Calculated properties

| formula | symmetry | system | functional | formation energy from the elements [eV per atom] | experimental value |
|---|---|---|---|---|---|
| Co4Mn4Cs3As7 | P4/mmm | - | r2SCAN | -0.43 | - |
| LuF3 | Cmcm | - | r2SCANh | -4.41 | LuF3 (Pnma): formation enthalpy -1680 kJ/mol |
| Ca(OH)2·H2O | Cmc21 | - | r2SCAN+D3 | -1.66 | - |
| Au5Ag3S4 | P2/m | - | PBEsol | -0.04 | - |
| Pb2BaI3Cl3 | P-6 | - | HSE06+D3 | -1.50 | - |
| AuGeP | R3m | - | r2SCAN+rVV10 | -0.09 | - |
| Al4Co3Fe2W | R-3m | - | r2SCAN | -0.34 | - |
| LiCa2CoN2 | Pmmm | - | r2SCAN | -0.74 | - |
| MoAg2Cl4 | P4/mcc | - | r2SCAN+U+rVV10 | -0.75 | - |
| Al2Co | Fd-3m | - | r2SCAN | -0.39 | - |
| Cr2Y3Cs5S10 | P-3m1 | - | r2SCAN+rVV10 | -1.76 | - |
| MnBaON | P31 | - | r2SCAN+rVV10 | -1.58 | - |
| FeS2O6F2 | P1 | - | r2SCAN+U | -1.69 | - |
| ThPdAs | P63/mmc | - | r2SCAN | -1.20 | - |
| Hg2CaCl6 | Pnnm | - | r2SCAN+rVV10 | -1.45 | - |
| cubic SnK2Br6 | Fm-3m | - | vdW-DF-cx | -1.20 | SnK2Br6 (phase not stated): formation enthalpy -1218 kJ/mol, or -1.4026 eV/atom (298 K) |
| Bi2ZnSr | I4/mmm | - | r2SCAN+rVV10 | -0.54 | - |
| ScB3O6 | P63/m | - | r2SCAN | -2.85 | - |
| FeRbF4 | R3m | - | r2SCAN | -2.78 | - |
| Cs4Sn3I12 | R-3m | - | r2SCAN+rVV10 | -1.06 | - |
| CrMgF4 | Cc | - | r2SCAN+U | -3.25 | - |
| Ru3USi2 | P6/mmm | - | r2SCAN | -0.59 | - |
| Hg4KSb3 | R-3m | - | r2SCAN | -0.08 | - |
| CuCa2Si3 | Pmma | - | PBE | -0.51 | - |
| Pu2C3-type Ce2C3 | - | - | PBE | -0.25 | formation enthalpy -176.6 kJ/mol, or -0.3661 eV/atom (cubic, 298 K) |
| Re5TaB2 | Amm2 | NSP calculation | PBE | -0.29 | - |
| BTeOF7 | P-1 | - | r2SCAN+D4 | -2.36 | - |
| TiCu2Rb2Se4 | P222 | - | r2SCAN | -1.10 | - |
| Si3P4 | I-42m | NSP calculation | r2SCAN | -0.15 | - |
| Be3H4F2 | C2 | - | HSE06 | -1.13 | - |
| BaHg2In | Fm-3m | - | r2SCAN | -0.48 | - |
| PbRh2Y | Fm-3m | - | r2SCAN | -0.60 | - |